Calculated properties

[r²SCAN+rVV10//rev-vdW-DF2] dissociation of adsorbed H2O into adsorbed OH and H on CH2CHCH2-precovered Mo(110) (2.7 CH2CHCH2 per nm²), supercell area of 1.12 nm² (remark: the same calculation in rev-vdW-DF2 missed its lab check on clean surfaces' barriers): Ea from the adsorbed reactant = 0.36 eV, reverse activation barrier from the separately adsorbed products = 1.91 eV, change in apparent activation energy relative to the clean surface, both measured from the gas phase = 0.15 eV
[optB88-vdW//rev-vdW-DF2] dissociation of adsorbed CHOH into adsorbed COH and H on Ru(10-11) (remark: the same calculation in rev-vdW-DF2 missed its lab check): Ea from the adsorbed reactant = 0.13 eV
[RPBE//rev-vdW-DF2] reaction Rh(acac)(cod)* → Rh(cod)* + acac* on Rh(111) precovered with 5.7 NH per nm², 1.57 nm² cell, acac: acetylacetonate, cod: 1,5-cyclooctadiene (remark: the reactant is unbound in this method, so this means little): Ea from the adsorbed reactant = 2.78 eV
[optB88-vdW//rev-vdW-DF2] cyclo[CH(O)CHCH2CHCHCH]* + * → cyclo[CH(O)CHCHCHCHCH]* + H* over Ir(111) (remark: the same calculation in rev-vdW-DF2 missed its lab check): Ea from the adsorbed reactant = 0.73 eV